Q: What does LDA give for F6 Mo1 Zn1 (space group C2/m, #12)?
A: The net magnetic moment μ is 0.2 μ_B/atom.

Q: What does HISS give for the (0 0 1) facet of Br7 Mn2 Rb3 (space group I4/mmm, #139) (13.6 Å film) (remark: not the ground state)?
A: The net magnetic moment μ is 0.8 μ_B/atom.

Task: estimate the HSE06 result for the (10-10) facet of Cu2 Ni7 (space group P-62m, #189) (17.6 Å film).
Answer: net magnetic moment μ 0.6 μ_B/atom

Q: What does r²SCAN give for the (1 1 0) facet of Co4 Hf5 Zr1 (space group P4/mmm, #123) (6.7 Å film)?
A: The net magnetic moment μ is 0.2 μ_B/atom.

Q: What does r²SCAN give for a (100) film of Ru4Ir4Co (about 8 Å thick (on the ordered crystal's own axes), with Rh for the outermost Ir)?
A: The net magnetic moment μ is 0.3 μ_B/atom.

Task: estimate the BEEF-vdW result for the (1 1 0) facet of Ag1 Gd2 Zn1 (space group P4/mmm, #123) (5.1 Å film).
Answer: net magnetic moment μ 3.7 μ_B/atom

Q: What does BEEF-vdW give for Co2 Fe3 Pt5 (space group P2/m, #10)?
A: The net magnetic moment μ is 1.5 μ_B/atom.

Q: What does r²SCAN give for the (10-10) facet of Cu1 Fe2 Rh3 (space group P-3m1, #164) (3.6 Å film)?
A: The net magnetic moment μ is 1.7 μ_B/atom.

Task: estimate the SOGGA result for the (1 1 0) facet of Co1 Ga1 Sc2 (space group Fm-3m, #225) (6.8 Å film) (remark: not the ground state).
Answer: net magnetic moment μ 0.1 μ_B/atom

Task: estimate the r2SCAN+rVV10 result for the (0 1 0) facet of Mg1 O3 V1 (space group Cmcm, #63) (10.1 Å film).
Answer: net magnetic moment μ 0.2 μ_B/atom

Task: estimate the PBEsol+SOC result for the (1 0 0) facet of Ca1 Ge2 Mn1 Pd1 (space group I-4m2, #119) (4.1 Å film).
Answer: net magnetic moment μ 0.8 μ_B/atom

Task: estimate the PBEsol result for a (001)-oriented film of O1 Ti3 Zn2 (about 8 Å thick (on the ordered crystal's own axes), with Cr for the outermost Ti).
Answer: net magnetic moment μ 0.2 μ_B/atom

Task: estimate the r²SCAN result for the (11-20) surface of Co2BiO6 (space group P-31m) (7.3 Å film).
Answer: net magnetic moment μ 0.6 μ_B/atom

Task: estimate the optB88-vdW result for Co6 Fe1 Ni2 (space group C2/m, #12).
Answer: net magnetic moment μ 1.5 μ_B/atom

Q: What does PBEsol give for the (0 0 1) facet of Bi1 O6 Pb2 Ru1 (space group P2_1/c, #14) (4.2 Å film) (remark: not the ground state)?
A: The net magnetic moment μ is 0.1 μ_B/atom.

Q: What does r²SCAN give for the (100) surface of Co3Ni (space group Pmmn) (4.0 Å film)?
A: The net magnetic moment μ is 1.6 μ_B/atom.

Q: What does HSE06 give for Cr1 Cs1 Se2 (space group R3m, #160)?
A: The net magnetic moment μ is 0.8 μ_B/atom.

Task: estimate the PBEsol result for the (1 0 0) facet of Fe1 Mo1 Ni1 Rh1 (space group I-4m2, #119) (7.3 Å film).
Answer: net magnetic moment μ 0.5 μ_B/atom

Q: What does optB88-vdW give for Mn1 Sc1 Si1 (space group P4/nmm, #129)?
A: The net magnetic moment μ is 0.7 μ_B/atom.

Q: What does r²SCAN give for Al2 Co2 Ir1 Pt1 Ti2 (space group P-4m2, #115)?
A: The net magnetic moment μ is 0.4 μ_B/atom.

Q: What does PBEsol give for the (1 0 0) facet of Fe2 Ni2 Pd1 (space group P4/mbm, #127) (6.7 Å film)?
A: The net magnetic moment μ is 1.5 μ_B/atom.

Task: estimate the PBEsol result for the (110) surface of Rb2VF2Cl4 (space group C2/m) (16.8 Å film).
Answer: net magnetic moment μ 0.1 μ_B/atom

Q: What does r²SCAN give for a (100) film of Pt4Ni4Ga (about 8 Å thick (on the ordered crystal's own axes), with Co for the outermost Ni)?
A: The net magnetic moment μ is 0.7 μ_B/atom.

Task: estimate the LDA result for the (10-11) surface of CoPt2Cu2 (space group R-3m) (9.2 Å film).
Answer: net magnetic moment μ 0.5 μ_B/atom

Q: What does PBEsol give for the (1 0 0) facet of Fe1 Sc1 Si1 (space group P4/nmm, #129) (9.7 Å film)?
A: The net magnetic moment μ is 0.2 μ_B/atom.

Task: estimate the HSE06 result for Mn1 S4 Y2 (space group Fd-3m, #227).
Answer: net magnetic moment μ 0.7 μ_B/atom

Q: What does LDA give for Fe1 Mn1 Sn4 (space group I422, #97)?
A: The net magnetic moment μ is 0.5 μ_B/atom.

Q: What does EV93 give for the (1 0 0) facet of Cs1 Cu1 F3 (space group P4/mbm, #127) (6.4 Å film)?
A: The net magnetic moment μ is 0.1 μ_B/atom.

Task: estimate the mBEEF result for B2 Fe3 Ho1 (space group P6/mmm, #191).
Answer: net magnetic moment μ 1.4 μ_B/atom

Q: What does HSE06 give for the (1 0 0) facet of NiSeO3 (nickel selenite) (space group Pnma, #62) (8.8 Å film) (remark: not the ground state)?
A: The net magnetic moment μ is 0.4 μ_B/atom.

Q: What does PBEsol give for Ir1 O5 Ti2 (space group C2/m, #12)?
A: The net magnetic moment μ is 0.0 μ_B/atom.

Q: What does rVV10 give for an ultrathin sheet of Br1 Dy1 S1 (space group Pmmn, #59) (1 layer)?
A: The net magnetic moment μ is 1.7 μ_B/atom.